DFT results

At the r²SCAN level, TiTaSi4 in C2/m shows an electronic density of states near the Fermi level (within about 0.4 eV) of 0.373 states/eV per atom. According to rev-vdW-DF2, Mo2WNbSe8 in Pmm2, no. 25 has an electronic density of states near the Fermi level (within about 0.4 eV) of 0.313 states/eV per atom.